Calculated properties

adsorbate-free Cu(100) surface, ordered monolayer of the carboxylic acid C5H10O2 (R-COOH → RCOO* + ½ H2, R = butyl), Γ = 3.94 molecules nm⁻², 1/cell | rev-vdW-DF2 | N_gauche in the tails: 0 per cell | average number of bonds to the surface: 3 per molecule | average O–Cu bond length (molecule–surface): 2.07 angstrom
bare monoclinic HfO2(-111), ordered monolayer of the thiol C6H5F9S (R-SH → RS* + H*, R = 1H,1H,2H,2H-perfluorohexyl, H* on a surface anion), 2.29 molecules per nm², 1 per cell | rev-vdW-DF2 | N_gauche in the tails: 0 per cell | average number of bonds to the surface: 2 per molecule | average S–Hf bond length (molecule–surface): 2.74 angstrom
unfunctionalized Cu₂O(111), ordered monolayer of the thiol C6H5F9S (R-SH → RS* + H*, R = 1H,1H,2H,2H-perfluorohexyl, H* on a surface anion), Γ = 2.15 molecules nm⁻², 2/cell | rev-vdW-DF2 (remark: a non-stoichiometric surface may be more stable; includes a rearrangement of the surface) | N_gauche in the tails: 0 per cell | average number of bonds to the surface: 2 per molecule | average S–Cu bond length (molecule–surface): 2.17 angstrom
bare Mo(110), ordered monolayer of the thiol C10H5F17S (R-SH → RS* + ½ H2, R = 1H,1H,2H,2H-perfluorodecyl), 3.58 molecules per nm², 1 per cell | rev-vdW-DF2 | N_gauche in the tails: 0 per cell | average number of bonds to the surface: 3 per molecule | average S–Mo bond length (molecule–surface): 2.52 angstrom
bare monoclinic ZrO2(-111), ordered monolayer of the thiol C10H5F17S (R-SH → RS* + H*, R = 1H,1H,2H,2H-perfluorodecyl, H* on a surface anion), 2.25 molecules per nm², 1 per cell | rev-vdW-DF2 | N_gauche in the tails: 0 per cell | average number of bonds to the surface: 2 per molecule | average S–Zr bond length (molecule–surface): 2.76 angstrom
unfunctionalized TiN(100), ordered monolayer of the phosphonic acid C11H25O3P (R-PO(OH)2 → RPO3H* + ½ H2, R = undecyl), Γ = 3.74 molecules nm⁻², 1/cell | rev-vdW-DF2 | N_gauche in the tails: 0 per cell | average number of bonds to the surface: 2 per molecule | average O–Ti bond length (molecule–surface): 2.08 angstrom
bare wurtzite ZnO(10-10), ordered monolayer of the phosphonic acid C12H27O3P (R-PO(OH)2 → RPO3H* + H*, R = dodecyl, H* on a surface anion), Γ = 2.39 molecules nm⁻², 2/cell | rev-vdW-DF2 | N_gauche in the tails: 1 per cell | average number of bonds to the surface: 2 per molecule | average O–Zn bond length (molecule–surface): 1.95 angstrom
(0001) surface of β-Si₃N₄ with OH and NH coverages of 6.0 and 6.0 nm⁻², ordered monolayer of the silanetriol C4H12O3Si (O-H* + R-Si(OH)3 → O-Si(OH)2R* + H2O, R = butyl), Γ = 2 molecules nm⁻², 1/cell | rev-vdW-DF2 (remark: the silanes aren't cross-linked) | N_gauche in the tails: 0 per cell | average number of bonds to the surface: 1 per molecule | bond length between the molecule's anchoring Si atom and the substrate O: 1.69 angstrom
adsorbate-free Pt(111) surface, ordered monolayer of the thiol C12H26S (R-SH → RS* + ½ H2, R = dodecyl), Γ = 4.28 molecules nm⁻², 2/cell | rev-vdW-DF2 | N_gauche in the tails: 0 per cell | average number of bonds to the surface: 2.5 per molecule | average S–Pt bond length (molecule–surface): 2.43 angstrom
Si(111) with every atop Si site capped by one H atom, ordered monolayer of the alkyne C6H10 (Si-H* + R-C≡CH → Si-CH=CHR*, R = butyl), Γ = 5.21 molecules nm⁻², 2/cell | rev-vdW-DF2 | N_gauche in the tails: 0 per cell | average number of bonds to the surface: 1 per molecule | average C–Si bond length (molecule–surface): 1.88 angstrom
bare α-Al₂O₃(0001) slab, ordered monolayer of the carboxylic acid C11H5F17O2 (R-COOH → RCOO* + H*, R = 1H,1H,2H,2H-perfluorodecyl, H* on a surface anion), Γ = 3.41 molecules nm⁻², 2/cell | rev-vdW-DF2 (remark: includes a rearrangement of the surface) | N_gauche in the tails: 0 per cell | average number of bonds to the surface: 1.5 per molecule | average O–Al bond length (molecule–surface): 1.83 angstrom
clean anatase TiO₂(101) surface, ordered monolayer of the sulfonic acid C18H38O3S (R-SO3H → RSO3* + H*, R = octadecyl, H* on a surface anion), Γ = 2.58 molecules nm⁻², 1/cell | rev-vdW-DF2 | N_gauche in the tails: 0 per cell | average number of bonds to the surface: 2 per molecule | average O–Ti bond length (molecule–surface): 2.09 angstrom